DFT results

With r2SCAN meta-GGA, we obtain for In$_{4}$Ga$_{2}$NPSb$_{4}$ (Pmm2, No. 25) a mean nearest-neighbor distance d$_{NN}$(Ga) of 2.357 angstrom.